Compound  Space group  Functional  Volume [Å³ per atom]
SrPt2Bi2  P21/m  r2SCAN+rVV10  25.2
Hf5O2  C2/c, monoclinic  r2SCAN  16.3
FeYSi  P4/nmm, tetragonal  r2SCAN  18.5
CoYSi2  Cmcm, orthorhombic  r2SCAN  16.1